r2SCAN molecular dynamics predicts that the recoil ejection of F from the surface of TiN(100) after 2.8 per nm² N-to-3 F replacements on the bare surface (single recoil event of 7.93 eV, F knocked outward at 0° to the surface normal, starting 2.13 Å below the highest atom, 4 F-Ti bonds to the substrate, 0.71 nm² supercell at 0 K) (remark: the fragment may still share charge with the slab where its flight was stopped) has a pull-back force on F at 54.36 fs of 0.73 eV/Å and a pull-back force on F at 65.52 fs of 0.09 eV/Å.